Calculated properties

Cs3Sn2Br7 (I4/mmm) was studied in HSEsol, where its total magnetic moment per atom equals 0.00 μB/atom.
Within vdW-DF-cx, magnesium chloride (Pnma, orthorhombic) is found to have a total magnetic moment per atom of 0.00 μB/atom.
Within r2SCAN+rVV10, Ta2NS2 (P-3m1, trigonal) is found to have a total magnetic moment per atom of 0.00 μB/atom.
Within r²SCAN, Zr3Ni4Sb2As2 (I-42m, tetragonal) is found to have a total magnetic moment per atom of 0.00 μB/atom.
Within r2SCAN+U, Li3V5O8 (P2/m) is found to have a total magnetic moment per atom of 0.12 μB/atom.
Within r²SCAN, Cs2CuInBr6 (Fm-3m, cubic) is found to have a total magnetic moment per atom of 0.00 μB/atom.
BiGaO3 (R3c) was studied in r²SCAN, where its total magnetic moment per atom equals 0.00 μB/atom.
Within r²SCAN, U4FeSi3 (Cm, monoclinic) is found to have a total magnetic moment per atom of 0.07 μB/atom.
ZnGa2SnAs4 (I-42m, tetragonal) was studied in r²SCAN, where its total magnetic moment per atom equals 0.00 μB/atom.
Within r2SCAN+U, La2CoVO6 (P-1, triclinic) is found to have a total magnetic moment per atom of 0.10 μB/atom.
Within r²SCAN, La2NiSnO6 (P21/c) is found to have a total magnetic moment per atom of 0.00 μB/atom.
LaPtAu (Ima2, orthorhombic) was studied in r2SCAN+rVV10, where its total magnetic moment per atom equals 0.00 μB/atom.